When CuS2O8 in C2/m is calculated with r2SCAN+rVV10, the Vzz(Cu) is -11.1 ×10²¹ V/m², the quadrupole asymmetry parameter for copper is 0.06, the Cu quadrupolar coupling constant CQ (absolute value) is 59.0 MHz, the position of the highest-frequency peak in the copper NQR spectrum is 29.5 MHz, the Vzz(S) is -4.06 ×10²¹ V/m² and the quadrupole asymmetry parameter for sulfur is 0.66.